Computed values

| Compound | Case | Theory | Remark | Film thickness from the topmost atom of the uncoated substrate to the topmost atom of the monolayer, ignoring hydrogen [Å] |
|---|---|---|---|---|
| bare Cu(100) surface | ordered monolayer of the alcohol C12H26O (R-OH → RO* + ½ H2, R = dodecyl), 2-molecule cell, 4.51 molecules/nm² | rev-vdW-DF2 | this kind of calculation missed its lab check | 13.7 |
| bare Al(111) surface | ordered monolayer of the phosphonic acid C11H23O3P (R-PO(OH)2 → RPO3H* + ½ H2, R = undec-10-enyl), 2-molecule cell, 4.15 molecules/nm² | rev-vdW-DF2 | this kind of calculation missed its lab check | 14.0 |
| bare Re(0001) surface | ordered monolayer of the thiol C12H26S (R-SH → RS* + ½ H2, R = dodecyl), 1-molecule cell, 5.08 molecules/nm² | rev-vdW-DF2 | this kind of calculation missed its lab check | 15.7 |
| bare Ta(110) surface | ordered monolayer of the amine C4H11N (R-NH2 → RNH2*, R = butyl), 2-molecule cell, 5.21 molecules/nm² | rev-vdW-DF2 | this kind of calculation missed its lab check | 7.1 |